Zr3Pt2AuAl3 in P31m, Ni substituting for Pt, 1 in 6 / r2SCAN+rVV10 / substitutional energy: 1.47 eV
Hf6RuGa2 in P-62m, #189, Ge_Ga, substitution level 1/6 / r2SCAN+SOC / substitutional energy: -0.57 eV
Sn2OF5 in C2/m, Cl substituting for O, 1 in 4 / HSE / substitutional energy: 3.92 eV
Ti2Ge in I4/mmm, #139, Pb_Ge, substitution level 1/10 / HSE / substitutional energy: 1.93 eV
orthorhombic SiS2 in Ibam, W substituting for Si, 1 in 16 / r2SCAN+rVV10 / substitutional energy: 2.81 eV
delta-WN, Ag_W, substitution level 1/18 / HSE / substitutional energy: 0.07 eV
Y2ZnAl in Amm2, #38, Cd_Zn, substitution level 1/6 / PET-OMAD-S (machine-learned potential) / substitutional energy: 0.07 eV
tetradymite-type Sb2SeTe2, Mo_Sb, substitution level 1/14 / r2SCAN+rVV10 / substitutional energy: 0.15 eV